First-principles data

Crystal & Space group & Method & Result \\
\hline
Zr2Co4P3 & P-62m & r2SCAN meta-GGA & electrons per atom (filled shells, Zr 4d) 3.3; band centre from the Fermi level (filled shells, Zr 4d) -3.20 eV; electrons per atom (filled shells, Co 3d) 7.9; band centre from the Fermi level (filled shells, Co 3d) -2.16 eV; electrons per atom (filled shells, P 3p) 3.7; band centre from the Fermi level (filled shells, P 3p) -5.32 eV \\
Ag$_3$Sc$_3$SnSe$_8$ & R-3m & r2SCAN meta-GGA & electrons per atom (filled shells, Se 4p) 4.8; band centre from the Fermi level (filled shells, Se 4p) -2.62 eV \\
YZrSi$_2$ & Pmc2$_1$ & r2SCAN meta-GGA & electrons per atom (filled shells, Y 4d) 2.4; band centre from the Fermi level (filled shells, Y 4d) -2.34 eV; electrons per atom (filled shells, Zr 4d) 3.1; band centre from the Fermi level (filled shells, Zr 4d) -1.93 eV; electrons per atom (filled shells, Si 3p) 2.9; band centre from the Fermi level (filled shells, Si 3p) -3.36 eV \\
MnN & P-1 & r2SCAN meta-GGA & electrons per atom (filled shells, Mn 3d) 5.2; band centre from the valence band top (filled shells, Mn 3d) -3.24 eV; electrons per atom (filled shells, N 2p) 4.4; band centre from the valence band top (filled shells, N 2p) -4.27 eV \\